DFT results

| formula | space group | theory | remark | formation enthalpy [eV atom⁻¹] |
|---|---|---|---|---|
| K2AgF4 | C2/m | LDA | doubtful: it includes the strain energy of another functional's geometry | -2.18 |